| Compound | Case | Method | Minimum adsorbate–surface Ir–Al distance [Å] | Nearest-neighbor distance from adsorbate Ir to surface Ir [Å] | Minimum adsorbate–surface C–Ir distance [Å] | Minimum adsorbate–surface Cl–Ir distance [Å] | Minimum adsorbate–surface Cl–Al distance [Å] | max. Ir-C bond length (adsorbate) [Å] |
|---|---|---|---|---|---|---|---|---|
| IrCl(CO)3 on Al/Ir-terminated IrAl(110) with 3.9 preadsorbed C2H5 per nm² | 1.02 nm² cell | rev-vdW-DF2 | 2.61 | 2.79 | 2.04 | 2.50 | 2.71 | 2.03 |